With RPBE//r2SCAN+rVV10, we obtain for the reaction O-AlMe(OiPr)* + OH → O-Al(OH)(OiPr)* + Me (ligand's substitution by a radical; following O-H* + AlMe2(OiPr) → O-AlMe(OiPr)* + CH4; the grafted Al is bonded to one O and one OH of the surface) on hydroxylated (101) surface of α-cristobalite SiO2, 4.9 OH nm⁻², all single silanols (periodic surface cell, 1.63 nm²) (remark: not checked against measurements; a barrierless path may exist; an electron probably moves on adsorption; the saddle may be that of another motion; the surface has already gained unpaired spins) an activation energy from the adsorbed state of 0.53 eV.